hydroxylated (-111) face of monoclinic-phase ZrO2 bearing 4.5 bridging OH groups per square nanometer, surface Zr atom (bonded to 6 O, and to O of the adsorbate; 1.7 Å below the adsorbate-free surface's top heavy atom) beside intact adsorbed MeOH, 0.75 nm⁻² coverage by PBEsol ΔSCF on r2SCAN+rVV10 geometries (remark: its lab check passed, but had no case like this; its calibration, in a metal, may not carry over; a bond of the surface opens; less sure for a transition metal in a compound) → BE(Zr 3d5/2) relative to E_vac of the surface prior to adsorption (single-line experimental calibration) 185.83 eV